Relaxed structures from a DFT study of an O vacancy near the interface of Al2O3 on cation-terminated In0.5Ga0.5As(001)

They can include metastable forms and reference structures, such as a clean host or a free molecule. Learned potentials proposed many of the starting structures, and made any amorphous part.

A reaction's end (Al58As48Ga28H4In28O97), relaxed in HSE06:
263
Lattice="11.849 0 0 0 11.7451 0 0.4268 0.5867 31.418" pbc="T T T"
In 0.411 0.043 0.023
In 6.486 5.471 0.101
Ga 9.067 3.055 0.154
O 7.464 10.351 0.191
Ga 2.597 3.254 0.268
In 6.012 0.064 0.388
In 11.554 6.343 0.443
Ga 8.857 9.137 0.629
H 10.403 7.76 0.721
Ga 2.948 9.181 0.807
As 7.605 1.707 1.649
As 4.377 4.608 1.572
As 7.558 7.326 1.716
As 10.457 10.619 1.722
As 1.64 1.568 1.812
As 10.263 4.524 1.754
As 1.688 7.401 1.805
As 4.423 10.602 2.032
In 5.931 3.152 3.118
Ga 9.011 0.234 3.154
In 0.057 3.074 3.195
Ga 3.171 6.037 3.219
In 6.033 8.889 3.208
In 0.057 9.005 3.177
Ga 8.907 5.97 3.25
Ga 2.972 0.267 3.404
As 1.707 4.57 4.625
As 10.324 7.497 4.642
As 7.639 10.449 4.601
As 4.443 1.708 4.735
As 10.293 1.684 4.712
As 7.524 4.543 4.704
As 4.403 7.542 4.736
As 1.624 10.441 4.742
In 6.043 0.156 6.115
In 0.11 6.056 6.098
Ga 8.981 8.998 6.105
In 11.891 0.204 6.17
Ga 8.93 3.126 6.171
Ga 3.044 3.159 6.163
In 6.004 6.067 6.181
Ga 3.021 9.014 6.185
As 7.587 1.645 7.639
As 1.667 1.682 7.617
As 4.4 4.612 7.645
As 10.339 4.609 7.593
As 1.66 7.532 7.628
As 7.608 7.564 7.614
As 4.418 10.484 7.617
As 10.311 10.461 7.623
Ga 3.047 0.218 9.072
Ga 8.966 0.191 9.096
In 6.005 3.143 9.096
In 11.92 3.147 9.089
Ga 3.039 6.082 9.088
Ga 8.989 6.092 9.058
In 6.001 9.017 9.094
In 11.911 9.008 9.087
As 7.615 4.643 10.539
As 1.655 10.502 10.535
As 4.404 1.686 10.56
As 10.34 1.665 10.568
As 1.651 4.649 10.555
As 4.419 7.525 10.565
As 10.342 7.529 10.573
As 7.597 10.48 10.57
In 6.046 0.26 12.022
Ga 3.029 3.185 11.983
Ga 8.989 3.185 11.998
Ga 3.008 9.004 11.96
Ga 8.96 8.993 12.016
In 6.05 6.099 12.059
In 11.944 6.101 12.082
In 11.94 11.957 12.059
As 4.396 10.473 13.359
As 1.653 1.781 13.478
As 7.623 1.775 13.486
As 4.415 4.618 13.476
As 10.36 4.606 13.539
As 1.666 7.613 13.547
As 10.315 10.449 13.484
As 7.647 7.549 13.57
Ga 3.078 11.992 14.751
Ga 3.064 6.093 14.924
In 5.995 9.112 14.885
Ga 8.996 12.005 14.879
In 5.971 3.168 14.997
In 11.939 3.194 15.089
Ga 9.023 6.038 15.055
In 11.814 8.976 15.051
As 1.602 10.688 16.212
As 4.506 1.458 16.338
As 7.464 10.738 16.303
As 4.51 7.543 16.373
As 10.373 1.571 16.482
As 7.637 4.529 16.518
As 1.771 4.688 16.482
As 10.394 7.419 16.669
Ga 2.914 9.044 17.401
Ga 8.773 9.093 17.497
Ga 3.085 2.907 17.64
In 6.429 6.439 17.793
In 0.435 0.505 18.001
Ga 8.879 2.818 17.987
O 1.549 7.991 18.157
In 6.109 0.392 18.266
In 0.506 6.186 18.285
O 7.396 8.149 18.399
O 1.635 2.128 18.602
O 7.853 1.504 18.926
O 4.354 3.338 18.955
H 9.658 3.7 19.005
O 2.85 10.024 19.074
O 8.778 10.154 19.114
O 3.418 6.03 19.513
O 4.387 0.714 19.606
Al 1.389 8.987 19.58
O 5.762 10.256 19.67
O 0.755 4.641 19.766
Al 4.615 4.842 19.795
O 6.109 5.83 19.792
Al 7.25 9.298 19.752
O 11.544 9.353 19.826
O 11.678 11.781 19.926
Al 1.188 2.975 20.082
Al 10.224 10.645 20.114
Al 4.077 10.8 20.129
O 11.834 6.978 20.469
Al 4.415 2.263 20.581
Al 8.058 1.501 20.742
O 11.508 2.521 20.845
O 6.321 2.232 20.912
O 2.328 8.337 20.933
Al 3.149 6.826 20.989
O 9.611 0.504 21.096
O 2.639 2.956 21.1
Al 0.508 5.535 21.247
O 7.242 8.218 21.201
Al 11.059 8.356 21.328
O 4.801 4.042 21.384
Al 6.248 6.719 21.352
O 9.64 9.539 21.397
O 8.622 3.118 21.503
Al 11.47 0.848 21.595
O 3.235 10.657 21.78
Al 6.763 3.713 21.91
O 7.398 11.969 21.928
Al 10.348 3.307 21.971
O 2.173 5.685 21.992
O 4.605 6.952 21.979
O 4.35 1.228 22.18
O 11.019 4.936 22.249
O 1.276 0.951 22.39
Al 3.109 4.101 22.449
O 6.997 5.463 22.363
Al 2.216 9.279 22.439
O 9.956 7.413 22.492
Al 8.55 8.567 22.485
O 0.404 9.082 22.484
Al 6.037 1.138 22.598
Al 9.028 11.532 22.798
Al 2.906 12.144 22.812
O 10.908 11.462 22.986
O 11.052 2.37 23.299
O 6.586 2.733 23.365
Al 10.363 6.058 23.515
O 1.646 3.779 23.628
O 2.928 8.125 23.608
O 8.584 9.989 23.645
O 4.205 4.795 23.689
Al 1.06 2.086 23.808
Al 3.847 6.591 23.772
Al 11.869 10.254 23.761
O 7.669 7.709 23.86
O 8.899 1.182 23.969
Al 7.388 5.992 24.04
O 1.849 10.365 24.03
O 2.818 1.343 24.345
O 9.03 5.202 24.272
O 6.221 0.496 24.353
O 11.803 6.401 24.489
Al 7.393 1.803 24.599
Al 1.231 5.146 24.745
O 5.301 6.82 24.75
Al 10.354 1.721 24.942
Al 2.441 9.01 25.062
Al 8.247 8.977 25.076
Al 5.079 4.774 25.247
O 11.078 9.594 25.171
O 12.127 1.459 25.269
O 6.859 4.841 25.272
O 2.692 5.968 25.261
O 6.383 9.584 25.463
O 9.527 7.588 25.646
O 10.28 3.395 25.815
Al 8.584 4.16 25.757
Al 11.461 7.853 25.801
Al 6.044 11.288 25.813
Al 3.674 1.577 25.878
Al 5.423 8.17 25.887
O 4.62 3.146 25.972
O 7.869 2.526 26.084
O 1.322 8.35 26.202
O 3.786 8.828 26.159
O 9.779 0.513 26.296
O 1.077 4.373 26.336
O 4.569 11.92 26.511
Al 10.406 10.541 26.64
O 8.648 9.761 26.663
Al 0.746 1.07 26.908
O 4.581 5.478 26.946
Al 2.656 5.194 27.025
O 2.395 1.595 27.132
Al 11.476 3.693 27.113
Al 9.501 6.638 27.132
O 11.249 6.59 27.129
O 6.649 7.521 27.088
O 12.12 11.201 27.153
O 6.903 12.048 27.189
O 8.8 5.048 27.328
Al 8.453 1.193 27.395
Al 2.704 8.213 27.597
Al 4.871 3.772 27.724
Al 7.813 8.713 27.842
O 11.527 2.101 27.89
O 10.933 9.299 27.892
O 2.033 6.558 28.041
O 3.13 3.915 28.214
Al 5.669 6.372 28.16
Al 5.423 0.574 28.339
O 4.382 7.811 28.344
O 6.337 4.636 28.431
O 4.921 2.237 28.494
Al 12.226 6.212 28.527
O 9 7.588 28.5
O 8.83 2.585 28.556
O 2.086 9.607 28.609
O 11.815 4.511 28.703
Al 12.182 10.336 28.733
Al 3.079 2.063 28.765
Al 8.048 4.158 28.752
O 9.119 11.923 28.853
O 6.818 9.569 29.003
O 3.759 11.993 29.1
Al 10.448 1.395 29.209
Al 10.405 8.484 29.372
Al 5.427 8.574 29.565
Al 3.11 10.537 29.704
O 11.693 11.859 29.68
O 6.15 6.979 29.833
O 11.447 7.064 29.821
Al 7.956 10.886 29.814
O 6.489 12.053 29.77
O 1.726 2.171 29.925
Al 0.584 3.511 30.054
H 11.804 9.409 30.097
O 9.255 9.514 30.193
O 8.303 4.656 30.472
O 4.319 9.488 30.536
O 10.836 2.672 30.564
H 4.077 3.26 30.68
O 1.434 4.648 31.102
O 2.219 10.814 31.189

A reaction's end (Al58As48Ga28H2In28O97), relaxed in HSE06:
261
Lattice="11.849 0 0 0 11.7451 0 0.4268 0.5867 31.418" pbc="T T T"
In 0.427 0.048 0.062
In 6.485 5.475 0.118
Ga 9.111 3.107 0.167
O 7.473 10.357 0.19
Ga 2.656 3.196 0.278
In 6.037 0.093 0.413
In 11.072 7.062 0.591
Ga 8.869 9.146 0.648
Ga 2.93 9.162 0.885
As 7.638 1.745 1.645
As 4.394 4.6 1.571
As 10.384 4.648 1.637
As 7.566 7.332 1.728
As 10.471 10.627 1.746
As 1.663 1.565 1.848
As 1.677 7.343 1.774
As 4.433 10.624 2.036
In 0.067 3.148 3.137
In 5.95 3.159 3.122
Ga 9.045 0.291 3.159
Ga 8.95 5.92 3.216
Ga 3.188 6.072 3.216
In 6.039 8.911 3.216
In 0.13 9.004 3.193
Ga 2.993 0.272 3.432
As 1.73 4.589 4.618
As 10.33 7.51 4.618
As 7.664 10.477 4.587
As 4.46 1.727 4.748
As 10.328 1.749 4.701
As 7.538 4.558 4.704
As 4.424 7.56 4.753
As 1.641 10.463 4.774
In 6.067 0.171 6.111
In 0.123 6.078 6.077
Ga 8.999 9.015 6.087
In 11.897 0.247 6.164
Ga 3.054 3.184 6.163
Ga 8.947 3.153 6.172
In 6.029 6.089 6.184
Ga 3.037 9.024 6.201
As 1.679 1.708 7.621
As 7.6 1.667 7.638
As 4.413 4.638 7.644
As 10.351 4.641 7.592
As 1.663 7.546 7.631
As 7.627 7.59 7.614
As 4.433 10.508 7.62
As 10.32 10.489 7.611
Ga 3.056 0.241 9.068
Ga 8.975 0.21 9.089
In 6.013 3.163 9.088
In 11.926 3.173 9.083
Ga 3.046 6.101 9.086
Ga 9.003 6.119 9.056
In 6.012 9.036 9.088
In 11.915 9.033 9.076
As 7.622 4.666 10.534
As 1.659 10.524 10.529
As 4.41 1.71 10.559
As 10.345 1.688 10.564
As 1.656 4.67 10.556
As 4.424 7.548 10.562
As 10.349 7.558 10.575
As 7.603 10.502 10.569
In 11.942 0.232 12.05
In 6.048 0.28 12.014
Ga 3.031 3.204 11.979
Ga 8.99 3.206 11.99
In 6.052 6.118 12.05
Ga 3.009 9.025 11.952
Ga 8.961 9.015 12.013
In 11.947 6.124 12.074
As 4.396 10.493 13.354
As 1.653 1.798 13.475
As 7.624 1.795 13.481
As 4.416 4.639 13.472
As 10.36 4.628 13.533
As 1.667 7.634 13.543
As 10.315 10.472 13.483
As 7.647 7.567 13.568
Ga 3.075 12.005 14.744
Ga 8.992 0.279 14.873
Ga 3.061 6.111 14.915
In 5.989 9.126 14.876
In 5.97 3.186 14.986
Ga 9.019 6.053 15.046
In 11.811 8.994 15.042
In 11.933 3.209 15.076
As 1.599 10.702 16.21
As 4.499 1.478 16.331
As 7.457 10.754 16.297
As 4.501 7.56 16.37
As 10.364 1.592 16.477
As 7.634 4.543 16.514
As 1.764 4.703 16.472
As 10.388 7.437 16.662
Ga 2.904 9.057 17.4
Ga 8.761 9.105 17.486
Ga 3.07 2.921 17.627
In 6.419 6.45 17.78
In 0.42 0.52 17.987
Ga 8.869 2.834 17.982
O 1.542 8.002 18.162
In 6.094 0.406 18.25
In 0.493 6.199 18.266
O 7.385 8.16 18.39
O 1.623 2.14 18.595
O 7.84 1.516 18.92
O 4.332 3.35 18.953
H 9.644 3.708 19.012
O 2.839 10.032 19.081
O 8.764 10.163 19.111
O 3.395 6.043 19.51
O 4.369 0.724 19.605
Al 1.378 9 19.58
Al 7.233 9.309 19.738
O 5.746 10.266 19.672
O 0.739 4.657 19.761
Al 4.595 4.857 19.786
O 6.086 5.845 19.785
O 11.537 9.368 19.837
O 11.657 11.793 19.916
Al 1.171 2.99 20.069
Al 10.211 10.651 20.105
Al 4.063 10.811 20.131
O 11.816 6.992 20.475
Al 4.395 2.276 20.568
Al 8.041 1.512 20.731
O 11.492 2.532 20.834
O 6.3 2.242 20.904
O 2.305 8.353 20.945
Al 3.127 6.843 20.981
O 9.597 0.516 21.098
O 2.616 2.97 21.099
Al 0.491 5.548 21.241
O 7.221 8.228 21.19
Al 6.222 6.732 21.342
Al 11.045 8.367 21.33
O 4.782 4.056 21.378
O 9.626 9.546 21.392
O 8.599 3.132 21.492
Al 11.45 0.856 21.581
O 3.215 10.67 21.791
Al 10.325 3.321 21.947
Al 6.739 3.725 21.898
O 7.384 11.983 21.922
O 2.157 5.703 21.993
O 4.58 6.969 21.977
O 4.332 1.246 22.172
O 10.998 4.947 22.24
O 1.255 0.963 22.38
Al 3.091 4.116 22.439
O 6.973 5.474 22.352
O 9.932 7.422 22.495
Al 8.527 8.574 22.465
O 0.378 9.082 22.505
Al 2.192 9.293 22.451
Al 6.019 1.151 22.582
Al 9.013 11.546 22.79
Al 2.889 12.168 22.802
O 10.892 11.473 22.994
O 11.02 2.393 23.283
O 6.567 2.743 23.355
Al 10.334 6.058 23.505
O 1.622 3.796 23.623
O 2.9 8.138 23.627
O 8.566 9.997 23.63
O 4.174 4.808 23.688
Al 1.033 2.111 23.777
Al 3.807 6.596 23.758
O 7.633 7.718 23.846
Al 11.843 10.26 23.775
O 8.882 1.189 23.97
Al 7.364 5.997 24.024
O 1.817 10.37 24.048
O 6.205 0.499 24.34
O 2.8 1.359 24.337
O 9.001 5.202 24.266
O 11.776 6.39 24.497
Al 7.371 1.81 24.584
O 5.254 6.83 24.742
Al 1.206 5.131 24.765
Al 10.33 1.759 24.933
Al 8.245 8.978 25.045
Al 2.412 9.023 25.081
O 12.103 1.536 25.247
O 11.053 9.583 25.192
Al 5.04 4.805 25.255
O 6.825 4.865 25.269
O 2.656 5.964 25.28
O 6.377 9.588 25.49
O 9.511 7.581 25.592
O 10.244 3.417 25.836
Al 8.541 4.164 25.756
Al 11.456 7.815 25.754
Al 6.035 11.305 25.808
Al 3.675 1.592 25.862
Al 5.38 8.179 25.864
O 4.602 3.168 25.967
O 7.836 2.531 26.071
O 1.288 8.364 26.224
O 3.753 8.834 26.186
O 9.77 0.536 26.302
O 1.026 4.383 26.367
O 4.56 11.929 26.495
O 8.658 9.756 26.642
Al 10.38 10.574 26.625
Al 0.753 1.154 26.858
O 4.538 5.494 26.962
O 12.166 11.253 26.994
O 2.403 1.612 27.118
Al 2.611 5.196 27.058
Al 9.45 6.637 27.068
O 6.57 7.526 27.073
Al 11.418 3.729 27.162
O 11.198 6.655 27.168
O 6.903 12.041 27.191
O 8.762 5.062 27.318
Al 8.439 1.224 27.404
Al 2.683 8.203 27.626
Al 4.845 3.778 27.727
Al 7.693 8.759 27.764
O 11.519 2.11 27.9
O 10.946 9.466 28.035
O 1.987 6.569 28.062
O 3.107 3.911 28.229
Al 5.623 6.381 28.181
Al 5.423 0.57 28.35
O 6.304 4.647 28.436
O 8.888 7.616 28.397
O 4.334 7.821 28.395
O 4.905 2.228 28.47
O 8.793 2.614 28.536
Al 0.446 10.481 28.541
Al 12.178 6.284 28.6
O 2.038 9.618 28.662
Al 3.074 2.049 28.77
Al 8.017 4.174 28.763
O 11.765 4.564 28.756
O 9.124 11.947 28.861
O 6.786 9.591 28.997
O 3.754 11.965 29.092
Al 10.48 1.36 29.23
Al 10.197 8.451 29.245
Al 5.41 8.578 29.6
O 11.733 11.749 29.664
O 6.153 6.992 29.832
O 11.452 7.343 29.778
Al 3.116 10.534 29.769
Al 7.947 10.91 29.82
O 6.493 12.074 29.778
O 1.685 2.09 29.877
Al 0.605 3.49 30.059
O 9.267 9.547 30.183
O 8.316 4.684 30.462
O 10.851 2.628 30.557
O 4.318 9.492 30.579
H 4.107 3.104 30.705
O 1.52 4.533 31.092
O 2.191 10.782 31.226
